First-principles data

Formula  Symmetry  Case  Method  Remark  Result
monoclinic hafnium carbide (Hf6C5)  C2/m  -  PBEsol  -  density of states within about 0.4 eV of the Fermi level 0.227 states/eV per atom
cubic barium cadmium oxide (BaCd3O4)  Pm-3m  -  PBEsol  doubtful  density of states within about 0.4 eV of the Fermi level 0.120 states/eV per atom
Pd-Au compound PdAu  -  (001) surface slab, ~12 Å thick ({111} of the parent cubic lattice), outermost Pd replaced by Pt  r2SCAN  -  work function 5.54 eV
monoclinic ordered Sn0.5Ge0.5Sb2Se2Te2  Cm  free-standing 2D crystal, 1 layer thick  rVV10  doubtful  ionization energy 5.03 eV
Si5GeN8  Pm  O substituting for N (site 3 of 8), 1 in 16  revPBE+D3(BJ)  -  net spin moment of the cell 1 μB; largest spin moment on one atom 0.683 μB
tetragonal ordered PbHf0.25Zr0.25Ti0.5O3  I4mm  -  PBEsol  -  energy of formation -2.51 eV/atom
hexagonal ordered W0.5Mo0.5N  P63/mmc  (11-20) face, d_slab = 5.6 Å  PET-OMat-S (machine-learned potential)  -  surface energy 1.82 J/m2
Cd3Se2S  Cc  -  r2SCAN  -  mean electron mass 0.11 m_e